- Zr2IrP (space group P-1), Nb substituting for Zr (next to 3 Ir and 4 P), 1 in 16: optB88-vdW density of states within about 0.4 eV of the Fermi level 0.682 states/eV per atom
- Ca₂Ir₂Al₃ (space group C2/m), neutral Ir_{Al} (next to 3 Al and 3 Ir), 28-atom cell: OFR2 density of states within about 0.4 eV of the Fermi level 0.512 states/eV per atom
- LaCu₄AsP₂ (space group P4/nmm), neutral Vac_{As}, 32-atom cell: r2SCAN density of states within about 0.4 eV of the Fermi level 0.203 states/eV per atom
- SrAg₃Ga (space group I4mm), neutral Vac_{Ga}, 25-atom cell: HSE06 density of states within about 0.4 eV of the Fermi level 0.324 states/eV per atom
- Fe4CoAl5 (space group P4/mmm): BEEF-vdW density of states within about 0.4 eV of the Fermi level 0.971 states/eV per atom, spin polarisation near the Fermi level -56.35 %, largest spin moment on one atom 0.752 μB
- Co₂Pt (space group P3̄m1): LDA density of states within about 0.4 eV of the Fermi level 1.028 states/eV per atom, spin polarisation near the Fermi level -50.88 %, largest spin moment on one atom 1.738 μB
- L12 TaCo₃ (space group Pm3̄m), W_{Ta}, 25% W: MGGAC density of states within about 0.4 eV of the Fermi level 0.699 states/eV per atom
- Ba₉In₄ (space group P1̄): r²SCAN+SOC density of states within about 0.4 eV of the Fermi level 1.106 states/eV per atom
- CaMg₄Sn₃ (space group P4/mmm), neutral Ca_{Sn} (8-fold site), 32-atom cell: HSE12s density of states within about 0.4 eV of the Fermi level 0.288 states/eV per atom
- CeIrIn₅ (space group P4/mmm): PBEsol+SOC density of states within about 0.4 eV of the Fermi level 1.093 states/eV per atom, largest spin moment on one atom 0.515 μB, largest orbital moment on one atom, in size 0.368 μB
- WRh₃ (space group P6₃/mmc), Ir_{Rh}, 1 in 18: r²SCAN+SOC (remark: doubtful: the average over energy may be far from the value at the Fermi level itself, and can even change the other way) density of states within about 0.4 eV of the Fermi level 0.683 states/eV per atom
- Mn₄CoNi₁₅ (space group P4/mmm): HSE06 density of states within about 0.4 eV of the Fermi level 0.275 states/eV per atom, spin polarisation near the Fermi level -18.32 %, largest spin moment on one atom 3.903 μB